Calculated properties

crystal, space group, system, theory, remark, result
one Re atom on free-standing monolayer 1H-WS2 with one W vacancy, -, -, r2SCAN+rVV10, this method missed its lab check; a second code binds it more weakly, "E_bind at the most favourable binding site, free-atom reference, positive when bound 12.82 eV"
[Ti(C3H4O3)(OH)2(H2O)2] (solvent: water), -, "distorted octahedral, singlet, ligand bound by 1 alcohol O and 1 carboxyl O; ligand, in any protonation state: L-lactate", ωB97M-V/SMD//B3LYP-D4 with no outer waters, -, HOMO energy -9.946 eV; E_LUMO (possibly a diffuse state) 0.532 eV; continuum solvation energy -183.3 kJ/mol; dipole moment 13.75 D
alpha-quartz silica, "P3_221, no. 154", "C–Mg defect pair (C_O–Mg_Si), charge 0, spin 1, about C1 symmetry, nucleus: O with 1 C at 1.35 Å, 1 Si at 1.69 Å and 1 Mg at 2.13 Å, 1.35 Å from the atom with the most spin", HSE, the ground state is unsure, l = 1 component of the spin population in the atom's PAW sphere 0.117 electrons
hexagonal gallium nitride, -, "Si dopant on a N site, charge 0, spin 1/2, about C1 symmetry, nucleus: Ga with 4 N at 1.93 to 1.95 Å, 4.99 Å from the atom with the most spin", PBEsol on HSE06 geometries, -, ⁶⁹Ga quadrupolar coupling constant CQ -6.65 MHz; net spin within the atom's Voronoi cell 0.008 electrons